First-principles data

ordered In0.25Ga0.75As (100) (P-43m) (top layer a half layer of Ga, then 2 As, from the bulk band edges) was studied in HSE06 hybrid DFT, where its electron affinity equals 4.0 eV.
Sr on Ga's site in wurtzite GaN (P63mc) was studied in DD-RSH-CAM, where its transition level above valence band (+1/0) equals 0.64 eV, its transition level below conduction band (+1/0) equals 2.99 eV, its transition level above valence band (0/-1) equals 1.48 eV and its transition level below conduction band (0/-1) equals 2.15 eV.
The H interstitial (H_i) in ordered Cd0.25Zn0.75Te (P-43m) was studied in DD-RSH-CAM, where its transition level above valence band (+1/-1) equals 1.29 eV and its transition level below conduction band (+1/-1) equals 1.20 eV.
Ca2Ir3O8 (0001) (R-3m) (top layer Ca, then 3 O) was studied in r2SCAN meta-GGA, where its surface energy equals 0.9 J/m².
Lu-site Mg (Mg_Lu) in beta-Lu2Si2O7 was studied in HSE06 hybrid DFT (remark: further charges may be stable), where its transition level above valence band (+2/+1) equals 0.32 eV, its transition level below conduction band (+2/+1) equals 6.21 eV, its transition level above valence band (+1/0) equals 0.43 eV, its transition level below conduction band (+1/0) equals 6.11 eV, its transition level above valence band (0/-1) equals 0.93 eV and its transition level below conduction band (0/-1) equals 5.61 eV.
Within r2SCAN with HSE06 band edges, an O vacancy defect (Vac_O) in κ-Al2O3 (on the 4a site, fractional coordinates 0.02, 0.17, 0.14) is found to have a transition level above valence band (+2/+1) of 3.06 eV, a transition level below conduction band (+2/+1) of 3.93 eV, a transition level above valence band (+1/0) of 3.39 eV, a transition level below conduction band (+1/0) of 3.61 eV, a transition level above valence band (0/-1) of 6.59 eV and a transition level below conduction band (0/-1) of 0.41 eV.
A neutral In vacancy defect (Vac_In) in L21 Pd2ZrIn (In-rich growth conditions) was studied in r2SCAN meta-GGA (remark: ends as Pd on In's site beside a vacancy of Pd), where its unrelaxed formation energy equals 2.81 eV and its change of net moment equals 0.0 μB.
Within HSE06 hybrid DFT, Mg-site Al (Al_Mg) in wurtzite-stannite Cu2MgSiSe4 is found to have an emission width at 300 K (hole capture at charge 0) of 0.31 eV.